Simulation summary

α-cristobalite SiO2(101) surface with 4.9 single silanols/nm², etch step (*O)3TiF + HF(g) + H2O(g) → (*O)2TiF2···*OH + H2O(g) (HF adding across the Ti-O back bond, with H2O as the proton's relay; Ti in place of the reacting Si atom), simulation box with 1.63 nm² in-plane area by RPBE//r2SCAN+rVV10 (remark: r2SCAN+rVV10 missed its lab check on barriers; a lower adsorbed state, with the proton already passed, may exist) → activation barrier (from the adsorbed state) 0.26 eV
otherwise H-covered Si(110), reaction SiH2Br2(g) → SiH2Br* + Br* (dissociative adsorption) at two bonded surface atoms (bare Si and bare Si), 1.25 nm² cell by HSE06-D3(BJ)//r2SCAN+rVV10 with a CCSD(T) cluster correction (remark: r2SCAN+rVV10 missed its lab check on barriers) → activation barrier (from the adsorbed state) 0.05 eV, transition-state energy (relative to the separated reactants) -0.47 eV, reverse barrier 2.21 eV, overall barrier (largest rise from any state to a later one) 0.05 eV
otherwise H-terminated Si(001)-(2×1), reaction Ge2H6(g) → GeH3* + GeH3* (dissociative adsorption; GeH3 goes to the Si atom and GeH3 to the Ge atom) at the two atoms of one dimer (bare Si and bare Ge), slab model with a 2.36 nm² lateral cell by ωB97M-V//r2SCAN+rVV10 (remark: r2SCAN+rVV10 missed its lab check on barriers; a lower path may exist) → activation barrier (from the adsorbed state) 0.93 eV, transition-state energy (relative to the separated reactants) 0.29 eV, overall barrier (largest rise from any state to a later one) 0.93 eV
amorphous Si3N4 with surface densities of 4.3 NH2 and 4.3 NH per nm², reaction N-H* + Hf(OiPr)4 → N-Hf(OiPr)3* + iPrOH (Hf(OiPr)4 = tetraisopropoxohafnium), 2.33 nm² of surface per supercell by optB88-vdW//r2SCAN+rVV10 (remark: r2SCAN+rVV10 missed its lab check on barriers; its edge-sharing tetrahedra may be unusually reactive; one patch of a glass that a learned potential made; the slab has a lower form) → activation barrier (from the adsorbed state) 0.91 eV, transition-state energy (relative to the separated reactants) -1.27 eV
aminated monoclinic HfO2(001), with 3.8 bridging NH2 and 3.8 bridging OH per nm², reaction N-H* + HfCl4 → N-HfCl3* + HCl (first ligand exchange), slab model with a 1.06 nm² lateral cell by ωB97M-V//r2SCAN+rVV10 (remark: r2SCAN+rVV10 missed its lab check on barriers; other bonds change too) → activation barrier (from the adsorbed state) 1.96 eV, transition-state energy (relative to the separated reactants) -0.64 eV, reverse barrier (from the adsorbed products) 0.15 eV, overall barrier (largest rise from any state to a later one, desorption included) 2.19 eV